Computed values

formula, space group, case, theory, result
VMnGa, I4mm, +1.5% uniaxial strain along [001], r2SCAN meta-GGA, volume 13 Å³/atom
SnSiC, Imm2, -, HSE06 hybrid DFT, computed band gap 0.0 eV